DFT results

Formula & System & Method & Remark & Result \\
\hline
free-standing (001) slab of monoclinic (P21/c) HfO$_2$ with 6 cation layers & 2×1 cell, bare, doped with 1 Ti for Hf per 53 Å² cell, dopants in the middle layers & PBEsol on r2SCAN+rVV10 geometries & not checked against measurements & solution energy with chemical potentials set by rutile TiO$_2$ and m-HfO$_2$ 0.251 eV per Ti; unsigned change in vacuum-level step relative to the undoped film 0.02 eV \\
slab model of the tetragonal ZrO$_2$ (101) surface (P42/nmc, free-standing, 6 cation layers) & indexed on a 3.6 × 3.6 × 5.2 Å cell, bare, doped with 1 Ti for Zr per 45 Å² cell, dopants in the second cation layer & LDA on r2SCAN+rVV10 geometries & not checked against measurements & solution energy with chemical potentials set by rutile TiO$_2$ and m-ZrO$_2$ 0.159 eV per Ti; change in the vacuum level difference across the slab relative to the undoped slab (surface closer to the dopants minus surface farther away) -0.01 eV \\
polar o-phase (Pca21) Hf$_{0.5}$Zr$_{0.5}$O$_2$ (100) film with 6 layers of metal ions and vacuum on both sides & polar axis c, Hf and Zr in alternate planes, 1×2 cell, bare, doped with 1 Ti for Hf per 51 Å² cell, dopants in the middle layers & LDA on r2SCAN+rVV10 geometries & not checked against measurements; the doped film is only metastable & solution energy with chemical potentials set by rutile TiO$_2$ and m-HfO$_2$ 0.062 eV per Ti \\